GaAs1−xPx (x = 0.6875)–AlP heterointerface (substrate: GaP(001))
functional: HSE06 + spin-orbit coupling
electron barrier from the first layer into the second: -0.602 eV
hole barrier from the first layer into the second: 0.867 eV
computed first layer's gap: 1.939 eV
computed second layer's gap: 2.204 eV